Calculated properties

Calculations on the (100) surface of Ti2Ni2In in P42/mnm (13.7 Å film) with DFT-PBEsol yield a mean distance to the nearest neighbour of 2.489 Å, a distance between the film's outermost nuclei of 12.40 Å and a shortest distance between two atoms of 2.348 Å. Calculations on ScAlIn2O6 in R3 with DFT-PBEsol yield an energy of formation of -2.44 eV per atom. With vdW-DF2, we obtain for the (001) surface of SeS in P4/mmm (8.2 Å film) a work function of 5.27 eV. With r²SCAN+D3(BJ), we obtain for a neutral Se-on-Ga antisite defect (Se_{Ga}) (site 2 of 2) in 3R-gallium selenide (-1% biaxial (0001) strain, 28-atom supercell, Ga-rich conditions) (remark: doubtful: it includes the strain energy of another functional's geometry) a defect formation energy of 4.70 eV. With rev-vdW-DF2, we obtain for a two-dimensional structure of α-germanium selenide (4 layers thick) a cleavage energy of 0.50 J/m². Calculations on a (001) slab of GeSiO4 in P2_1, no. 4 (14.1 Å thick layer) with PW91 yield an electron affinity of 5.31 eV. Calculations on a (110) slab of chalcopyrite copper aluminum diselenide (8.0 Å thick layer) with r²SCAN0 yield an electron affinity of 3.36 eV. Calculations on a neutral Sb-on-As antisite in B2AlAsSb2 in P3m1 (24-atom cell) with DFT-PBEsol yield a largest shift of a host atom of 0.148 Å. Calculations on HfZr2N3 in Immm, no. 71 with DFT-PBEsol yield a mean distance from Zr to its 6 nearest neighbours of 2.280 Å. With DFT-PBE, we obtain for a neutral Si-on-C antisite (site 3 of 3) in GeSi3C3Sn in P3m1 (32-atom cell) a density of states within about 0.4 eV of the Fermi level of 0.138 states/eV per atom. With DFT-PBEsol, we obtain for the (001) surface of Ru2GeSi in P21 (9.7 Å film) a work function of 4.67 eV. Calculations on B2 AuZn in Pm-3m with DFT-PBEsol yield a density of states within about 0.4 eV of the Fermi level of 0.230 states/eV per atom. With DFT-PBEsol, we obtain for a two-dimensional structure of hafnium disulfide a mean in-plane Young's modulus of the sheet of 81.64 N/m. With DFT (LDA), we obtain for a sheet of SnSSe in P3m1 (1 layer) (remark: doubtful) an electron affinity of 5.29 eV. Calculations on a (0001) slab of beta-germanium nitride in P6_3/m, no. 176 (6.2 Å thick layer) with PBEsol+D3 yield a calculated smallest direct gap of 1.218 eV. With WC, we obtain for a neutral Ti vacancy (next to 6 N) in Ti2NbCN2 in P3m1 (24-atom cell) a density of states within about 0.4 eV of the Fermi level of 0.337 states/eV per atom. With LAK, we obtain for B replacing C (B_{C}) (site 5 of 5) in Ta2Si3C5 in P3m1, no. 156 (20% B-doped) (remark: doubtful) a density of states within about 0.4 eV of the Fermi level of 0.236 states/eV per atom. Calculations on a two-dimensional structure of HfSSe in Cm, no. 8 (1L nanosheet) with r²SCAN+D3(BJ) (remark: doubtful) yield a hole mass (harmonic mean over directions) of 0.227 m_e. Calculations on a thin (11-20)-oriented layer of bismuth antimonide (around 9 angstroms thick, outermost antimony swapped out for tin) with DFT-PBE yield a density of states within about 0.2 eV of the Fermi level of 0.469 states/eV per atom. In experiments on Al (Fm-3m), the mean surface energy is 0.98 J/m² (solid-vapor surface). With DFT-PBE, we obtain for a (110) slab of aluminum (9.9 Å thick layer) (remark: doubtful: it includes the strain energy of another functional's geometry) a surface energy of 1.02 J/m². Measurements on InSb (zinc blende, F-43m) find a work function of 4.77 eV. With PBE+D3(BJ), we obtain for a two-dimensional structure of indium antimonide in P4/nmm, no. 129 (2 layers thick) a work function of 4.62 eV. With DFT-PBEsol, we obtain for a (100) slab of orthorhombic magnesium silicon nitride (13.2 Å thick layer) an ionization potential of 4.86 eV. With DFT-PBE, we obtain for the (11-20) surface of TiCu in P-6m2 (6.8 Å film) a mean distance to the nearest neighbour of 2.601 Å, a distance between the film's outermost nuclei of 5.396 Å and a shortest distance between two atoms of 2.560 Å. With PET-OMat-S (machine-learned potential), we obtain for Ni2Al3In3 in P2/m a volume of 18.1 Å³ per atom. Calculations on Ti replacing In (Ti_{In}) in InGa2As3 in I-4m2, no. 119 (1-in-5 replacement) with DFT-PBEsol yield a lattice constant a of 4.058 Å, a lattice constant c of 17.65 Å, a mean distance from the doped site to its 4 nearest neighbours of 2.484 Å and a change in volume per atom of -1.121 %. Calculations on a neutral Mo-on-Nb antisite defect (Mo_{Nb}) (site 2 of 2) in Nb2Mo4IrPt in Pm, no. 6 (simulation box of 32 atoms) with DFT (LDA) yield a density of states within about 0.4 eV of the Fermi level of 1.019 states/eV per atom. With DFT-PBEsol, we obtain for As replacing Si (As_{Si}) (site 5 of 5) in CSi5 in P-6m2, no. 187 (1-in-30 replacement) a density of states within about 0.4 eV of the Fermi level of 0.184 states/eV per atom. With DFT-PBE, we obtain for Cu replacing Zn (Cu_{Zn}) in Mg2CdZnO4 in P4mm, no. 99 (1-in-4 replacement) a net spin moment of the cell of 1 μB and a largest spin moment on one atom of 0.530 μB. Experiment gives NbN (phase not stated) a work function of 3.92 eV. Calculations on a (11-20) slab of WC-type niobium nitride (10.3 Å thick layer) with DFT-PBEsol yield a work function of 4.15 eV. With DFT-PBEsol, we obtain for Bi2Sb2SeTe5 in Cm, no. 8 a shear modulus (Hill average) of 22.33 GPa and a Young's modulus (Hill average) of 55.53 GPa. Calculations on a neutral Mg vacancy (V_{Mg}) (site 1 of 2) in Mg5ZnO6 in P31m, no. 157 (36-atom supercell, referenced to the pure elements) with DFT-PBEsol (remark: doubtful: the cell isn't fully relaxed) yield a defect formation energy of 8.91 eV. With DFT-PBEsol, we obtain for Al4AsP3 in P-43m, no. 215 a density of 2.722 g/cm³, a mean distance to the nearest neighbour of 2.384 Å, a lattice constant a of 5.520 Å, a mean distance from As to its 4 nearest neighbours of 2.430 Å and a mean distance from P to its 4 nearest neighbours of 2.377 Å.